First-principles data

1. formation of IrF5 and HF from IrF6 and a free H atom via gas-phase abstraction: transition-state theory with Eckart tunneling on ωB97M-V//ωB97X-D3(BJ) (remark: not checked against measurements; spin-contaminated; part of the path wasn't followed, so the barrier may be higher; strong spin-orbit coupling is left out) log10 of the ratio of reaction rate to collision rate at 100 °C in the high-pressure limit -2.0, log10 of the ratio of reaction rate to collision rate at 200 °C in the high-pressure limit -1.9, log10 of the ratio of reaction rate to collision rate at 300 °C in the high-pressure limit -1.8, log10 of the ratio of reaction rate to collision rate at 400 °C in the high-pressure limit -1.7
2. otherwise H-covered Si(001)-2×1 with unrebonded SB steps, reaction SiHCl(g) → SiHCl* (addition to dangling bonds; the Si atom bridges the two sites) at two neighbouring atoms of a step's edge (bare Si and bare Si), 4.73 nm² cell: rev-vdW-DF2//r2SCAN+rVV10 (remark: not checked against measurements) reaction energy relative to the separated reactants -3.41 eV